Computed values

DD-RSH-CAM gives P on Mg's site in MgZn3Se4 (P-43m) (an ordered alloy) a distance from the P atom to its nearest neighbour, Se (charge +3) of 2.24 Å, a displacement of the P atom from the lattice site (charge +3) of 0.06 Å, a distance from the P atom to its nearest neighbour, Se (charge +2) of 2.36 Å, a displacement of the P atom from the lattice site (charge +2) of 0.02 Å, a distance from the P atom to its nearest neighbour, Se (charge +1) of 2.49 Å and a displacement of the P atom from the lattice site (charge +1) of 0.01 Å.